Simulation summary

## NbTaO5(010) surface [P2_1/m], 5.7-Å-thick slab
PBE results
ionization energy: 6.2 eV

## skippenite (Bi2Se2Te) [R-3m], sheet, 2 layers
HSE06@PBE results
ionization energy: 5.7 eV